We ran RPBE//PBE0-D3(BJ) on the gas-phase reaction Al(CH3CH(CH2)CH3)2(N(CH3)2) → Al(CH3CH(CH2)CH3)(N(CH3)2) + CH3CH(CH2)CH3 (remark: not checked against measurements) and found that its reaction enthalpy at 298 K is 262.9 kJ mol⁻¹.

We ran rev-vdW-DF2//PBE0-D3(BJ) on the gas-phase reaction Sc(N(CH3)2)3 → Sc(N(CH3)2)2 + N(CH3)2 (remark: not checked against measurements) and found that its reaction enthalpy at 298 K is 340.0 kJ mol⁻¹.

When the gas-phase reaction ReO3Et → ReO3H + C2H4 is calculated with ωB97M(2)//PBE0-D3(BJ) (remark: not checked against measurements), the reaction enthalpy at 298 K is 140.9 kJ mol⁻¹.

We ran r2SCAN-D4//PBE0-D3(BJ) on the gas-phase reaction Al(CH3CH2CH2CH2)(CH3)2 → Al(CH3) + CH3CH2CH2CH2CH3 (remark: not checked against measurements) and found that its reaction enthalpy at 298 K is 163.7 kJ mol⁻¹.

When the gas-phase reaction BHI2 → BHI + I is calculated with ωB97M(2)//PBE0-D3(BJ) (remark: not checked against measurements), the reaction enthalpy at 298 K is 346.4 kJ mol⁻¹.

We ran r2SCAN-D4//ωB97X-D3(BJ) on the gas-phase ligand exchange MoBr4 + AlH3 → MoHBr3 + AlH2Br (remark: not checked against measurements) and found that its enthalpy of reaction at 298 K is -39.5 kJ mol⁻¹.

We ran CCSD(T)//PBE0-D3(BJ) on the gas-phase reaction In(OtBu)3 → In(OH)(OtBu)2 + Me2C=CH2 (remark: not checked against measurements) and found that its reaction enthalpy at 298 K is 66.8 kJ mol⁻¹.

When the gas-phase reaction SiH2Br2 + H2O → SiHBr2(OH) + H2 is calculated with r2SCAN-D4//PBE0-D3(BJ), the reaction enthalpy at 298 K is -101.0 kJ mol⁻¹.

We ran RPBE//PBE0-D3(BJ) on the gas-phase reaction WCl5 → WCl4 + Cl (remark: spin-orbit coupling is treated only roughly) and found that its reaction enthalpy at 298 K is 257.1 kJ mol⁻¹.

When the gas-phase reaction Ru(tmm)(CO)2 + Si(OH)3(Si(OH)3) → Ru(Si(OH)3)2(tmm)(CO)2 (second reactant: a molecular model of an oxygen vacancy, which is an Si-Si bond; surface modeled: silica; tmm: trimethylenemethane) is calculated with ωB97M-V//ωB97X-D3(BJ) (remark: not checked against measurements), the enthalpy of reaction at 298 K is -189.1 kJ mol⁻¹, the Gibbs free energy of reaction at 100 °C and 1 bar is -104.8 kJ mol⁻¹, the Gibbs free energy of reaction at 200 °C and 1 bar is -82.3 kJ mol⁻¹, the Gibbs free energy of reaction at 300 °C and 1 bar is -59.8 kJ mol⁻¹ and the Gibbs free energy of reaction at 400 °C and 1 bar is -37.5 kJ mol⁻¹.

When the gas-phase reaction CH3CH2I → C2H4 + HI is calculated with r2SCAN-D4//PBE0-D3(BJ) (remark: not checked against measurements), the reaction enthalpy at 298 K is 96.8 kJ mol⁻¹.

When the gas-phase reaction Hf(MeCp)2Me(OMe) + HF → Hf(MeCp)2MeF + MeOH is calculated with r2SCAN-D4//PBE0-D3(BJ) (remark: not checked against measurements), the reaction enthalpy at 298 K is -53.3 kJ mol⁻¹.

When the gas-phase reaction WF5 + NH3 → WF4(NH2) + HF is calculated with CCSD(T)//PBE0-D3(BJ) (remark: not checked against measurements), the reaction enthalpy at 298 K is -28.3 kJ mol⁻¹.

We ran ωB97M-V//PBE0-D3(BJ) on the gas-phase reaction TaBr5 + H2S → TaBr4(SH) + HBr (remark: not checked against measurements) and found that its reaction enthalpy at 298 K is 22.7 kJ mol⁻¹, its Gibbs free energy change of the reaction at 298 K and 1 bar is 22 kJ mol⁻¹, its Gibbs free energy change of the reaction at 500 K and 1 bar is 21 kJ mol⁻¹ and its Gibbs free energy change of the reaction at 700 K and 1 bar is 19 kJ mol⁻¹.

We ran PBE0-D3(BJ) on the gas-phase reaction MoO2HI → MoO2 + HI (remark: not checked against measurements) and found that its reaction enthalpy at 298 K is 303.6 kJ mol⁻¹ and its reaction entropy change at 298 K, 1 bar is 148 J/(mol K).

When the gas-phase reaction Ru(EtCp)(dmpd) + HF → Ru(dmpd)F + EtCpH (dmpd: 2,4-dimethylpentadienyl) is calculated with r2SCAN-D4//PBE0-D3(BJ) (remark: not checked against measurements), the reaction enthalpy at 298 K is 183.5 kJ mol⁻¹.